GGA-PBEsol run on Ti3Ge2 (100) surface (#127), 6.7-Å-thick slab finished: γ_surf = 2.48 J m⁻²
GGA-PBEsol run on RhCo2Ni9 (P4/mmm) finished: a-axis length = 3.504 Å, length of lattice vector c = 10.47 Å
r²SCAN run on α-quartz silicon dioxide (#154), Pb replacing Si, 1/9 substitution finished: substitutional energy = 7.84 eV
r²SCAN+D3(BJ) run on NaIBr2 (11-20) surface (#194), 9.2-Å-thick slab finished: calculated electronic band gap = 1.59 eV
HSE06 run on K2CdGeSe4 (#121) finished: a-axis length = 8.127 Å, length of lattice vector c = 6.873 Å, crystallographic density D_x = 4.236 g cm⁻³, average nearest-neighbour interatomic distance = 2.670 Å, avg. distance from Se to its 2 NNs = 2.538 Å
MACE-MPA-0 (machine-learned potential) run on PdPt3Te5Se3 (#146) finished: v_t (polycrystal) = 1.646 km/s, Debye temperature Θ_D from the average sound velocity = 193.4 K
HISS run on TaMoSe4 (#51), free-standing 2D crystal, 2 monolayers finished: work function = 5.82 eV
LDA run on Ru2FeAl (#166) finished: electronic DOS in a window of about ±0.4 eV centered on the Fermi energy = 0.917 states/eV per atom, maximum site-projected spin moment = 2.543 Bohr magnetons